Simulation summary

## Ga2MnS3Te in #1, neutral Ga on the Te site, calculated in a cell of 35 atoms
HISS results
theoretical widest band gap in the vicinity of the Fermi level: 1.761 eV
theoretical energy gap between occupied and unoccupied states: 1.761 eV
total spin magnetic moment of the cell: 24 Bohr magnetons
maximum local spin moment: 4.514 Bohr magnetons